First-principles data

OsSi [Pm-3m], Si vacancy | RPBE + defect scattering theory (remark: not checked against measurements; may not be converged with the cell's size; spin-orbit coupling would change it) | residual resistivity in the dilute limit 6.98 μΩ cm per at.%
Si-terminated tetragonal MoSi₂(112) with Cu substituted for one first-layer Si atom | BEEF-vdW on rescaled rev-vdW-DF2 geometries (remark: the same calculation in rev-vdW-DF2 missed its lab check on pure metals; metastable, as the impurity lies lower away from the site) | substitution energy (Cu taken from solid Cu, Si returned to solid Si) 0.62 eV | segregation energy (from the like site 4.4 Å deep, negative if this site is favored) -1.15 eV
Ti-site Mo in amorphous Ru₅₀Ti₅₀, mean over sites | PBEsol on r2SCAN geometries (remark: not checked against measurements; a learned potential made the glass; only 1 site gave a value; sites were chosen for an easy hop of the host's atom) | barrier to hop into a neighbouring Ti vacancy 2.12 eV
neutral Ga atom interacting with a neutral As atom in vacuum, lowest electronic state found, relative to the separate atoms | scalar-relativistic r2SCAN (remark: not checked against measurements) | interaction energy (1.2 Å apart) 39.59 eV | interaction energy (1.3 Å apart) 24.76 eV | interaction energy (1.4 Å apart) 15.19 eV | interaction energy (1.5 Å apart) 8.938 eV | interaction energy (1.6 Å apart) 4.860 eV | interaction energy (1.8 Å apart) 0.617 eV
substitutional Ga at the Nb site 3.3 Å below the Si-terminated NbSi₂(10-12) surface | rev-vdW-DF2 | height of Ga above the clean surface's top atoms -3.32 Å | displacement of Ga from the lattice site 0.30 Å | distance from Ga to the nearest Si 2.52 Å | distance from Ga to the nearest Nb 2.96 Å | Bader charge of Ga 0.18 e | largest displacement of a host atom 0.22 Å
dried amorphous SiO2, with strained, exposed Si and 1.4 free OH per nm², band of the Si-O stretch of OH bonded to Si (mixed with the motion of the slab's own bonds; 2 modes per cell), 1.5 nm² cell | rev-vdW-DF2 (remark: not checked against measurements; one small patch, and a learned potential made the glass) | infrared intensity (per cell, field normal to the surface) 23 km/mol
the aqueous cleavage of the Si-O bond of Si(OH)3-OAl(OH)2(H2O) (a cluster model of a silicate of Al) by HF with H3O⁺, 3 further explicit waters, etchant at 1 mol/L, its parts already together, associative path | r2SCAN-D4/SMD//B3LYP-D4 (remark: this method missed its lab check; includes the metal's uptake of water; the metal may hold too few waters; forms with a further bridge, which can be much lower, were left out) | Gibbs energy of the product complex relative to the separated reactants (25 °C) -34.6 kJ/mol
MoH₂ adsorbate on Mo₃Si(110), Si-terminated | rev-vdW-DF2 | net Bader charge on the adsorbate -0.41 e | work function change on adsorption (one adsorbate per 1.35 nm²) -0.08 eV | highest harmonic wavenumber of the adsorbate 1426 cm-1
wurtzite-type GaN with magnesium substituted on 8.33% and hafnium on 8.33% of the cation sites, (0001) film at 0% biaxial strain, one quasi-random Ga40Mg4Hf4N48 cell | r2SCAN+rVV10 | density 6.310 g/cm³ | effective polar phonon frequency (perpendicular to c) 544 cm-1 | effective polar phonon frequency (along c) 486 cm-1
amorphous In-Ga-Zn-O (In:Ga:Zn = 2:3:1), O atom (bonded to 1 In and 2 Ga at 1.79 to 2.11 Å), defect-free, quenched sample 2 | r2SCAN with semicore states (remark: such values missed their lab check; a learned potential made the glass; the sign means little, as η is near 1) | quadrupole coupling C_Q of ¹⁷O -4.63 MHz
the gas-phase dissociation HfCl(OMe)3 → Hf(OMe)3 + Cl | r2SCAN-D4//ωB97X-D3(BJ) (remark: not checked against measurements) | bond dissociation energy at 0 K 5.38 eV
W(110) (clean surface), surface W atom (bonded to H and 10 W, and to C of the adsorbate; level with the adsorbate-free surface's top heavy atom) beside reacted SiMe3(NHSiMe3) (split into C5H16NSi2 (on W) and CH3 (on W)), coverage 0.88 per nm² | RPBE ΔSCF on r2SCAN+rVV10 geometries (remark: its lab check passed, but had no case like this; other products may be lower) | core-level W 4f7/2 binding energy (from the Fermi level, calibrated to one measured line) 31.22 eV | core-level W 4f7/2 binding-energy shift (relative to the substrate's own line) -0.17 eV
clean W(110) compared with amorphous HfO₂ with an OH density of 6.7 nm⁻², initial uptake of tetrakis(dimethylamido)hafnium after the inhibitor N,N-dimethylaniline (100 Pa; a layer with a one-molecule gap in each cell wherever it stays), precursor at 10 Pa | transition-state theory on r2SCAN+rVV10 (no better than guessing on published processes) (remark: this method missed its lab check on sticking probabilities; first steps on ideal surfaces, not a film's selectivity; one patch of a glass that a learned potential made; this approach missed its lab check on selectivity; uptake on W(110) is rough) | log10 of the uptake rate on W(110) over that on HfO2 (150 °C) -0.1 | log10 of the uptake rate on W(110) over that on HfO2 (250 °C) -1.6 | log10 of the uptake rate on W(110) over that on HfO2 (350 °C) -3.0
the reaction Ru(acac)(CO)2* → Ru(CO)2* + acac* on Ru(10-15), acac: acetylacetonate | r2SCAN+rVV10//rev-vdW-DF2 (remark: this method puts whole depositions too far uphill) | reaction energy (each species adsorbed separately) -0.50 eV
amorphous In-Ga-Zn-O (In:Ga:Zn = 3:1:1), H on metal at an O vacancy holding one H (charge -1; with two electrons trapped on metals) | LAK on r2SCAN geometries (remark: such values missed their lab check, which had only other elements; a learned potential made the glass; most sites may ionize in a larger cell; some sites include a lasting rearrangement of the glass; most sites are probably less stable than at charge +1) | size of the quadrupole coupling C_Q of ²H (mean over 9 sites) 0.064 MHz | size of the quadrupole coupling C_Q of ²H (lowest of 9 sites) 0.043 MHz | size of the quadrupole coupling C_Q of ²H (highest of 9 sites) 0.092 MHz | scatter (1σ) of the size of the quadrupole coupling C_Q of ²H (over 9 sites) 0.018 MHz
Σ77 (645)[11-2] symmetric tilt grain boundary in fcc Ir | LAK + Landauer transport (remark: the same calculation in r2SCAN missed its lab check) | specific resistance 0.515 fΩ m² | mean electron reflection probability 49.3 % | Landauer conductance per area 0.9580 ×10¹⁵ S/m²
atomic N adsorbed on Ru/Si-terminated CsCl-type RuSi(110) | optB88-vdW//rev-vdW-DF2 (remark: the same calculation in rev-vdW-DF2 missed its lab check) | formation energy (against NH3(g) and H2(g)) 0.68 eV
polar Pca2₁ phase of HfO₂ with 6.25 cat.% Lu and 6.25 cat.% Nb, stress-free, one quasi-random Hf28Lu2Nb2O64 cell, lowest unconstrained path found for polarization reversal in 32 formula units | DFT (LDA) (remark: not checked against measurements) | switching barrier 55.9 meV per formula unit
InP [F-43m], 30° Shockley partials, Burgers vector 1/6⟨112⟩, line along ⟨110⟩, glide plane (111), core structure: glide set, unreconstructed, dipole array with cores 20 Å apart | dielectric-dependent r2SCAN hybrid on r2SCAN geometries (remark: not checked against measurements; the cell has little or no gap, so it may not be converged) | line energy (core, elastic and stacking fault parts, mean of the In and P cores) 0.430 eV/Å
monoclinic As₂Se₃ [P2₁/c], Cl dopant on a Se site, on the 4e site with 2 As neighbours at a mean 2.41 Å | r2SCAN+rVV10 | Bader charge of the Cl atom (defect charge +1) -0.48 e | Bader charge of the Cl atom (defect charge 0) -0.50 e | Bader charge of the Cl atom (defect charge -1) -0.50 e
gas-phase reaction Ir(hfac)3 → Ir(hfac)2 + hfac, hfac: hexafluoroacetylacetonato | PBE0-D3(BJ) (remark: not checked against measurements) | bond dissociation enthalpy at 298 K 330.7 kJ/mol | reaction entropy at 298 K and 1 bar 245 J/(mol K)
O vacancy with added F near the amorphous Al₂O₃/amorphous InGaZnO₄ interface, 2.4 Å into the amorphous InGaZnO4 from interface 1 | DFT (r2SCAN) (remark: one site in one model; shallow levels aren't counted) | stable charge across the gap of amorphous InGaZnO4 1 e
2H-MoTe2 [P63/mmc], Si on Mo's site | hybrid DFT (HSE06) | highest stable charge 1 e
hydroxylated m-HfO₂(-111) slab with 2.3 singly coordinated and 2.3 bridge-bonded OH groups per nm² of surface, surface O atom (bonded to H and Hf, and to Zn of the adsorbate; 0.1 Å above the adsorbate-free surface's top heavy atom) beside the adsorbed product of the step O-H* + ZnEt2 → O-ZnEt* + C2H6, coverage 0.76 per nm² | HSE06 ΔSCF on r2SCAN+rVV10 geometries (remark: its lab check passed, but had no case like this; the product may have lower forms) | core-level O 1s binding energy (from the vacuum level of the adsorbate-free surface, calibrated to one measured line) 536.39 eV | core-level O 1s binding-energy shift (relative to the substrate's own line) 1.19 eV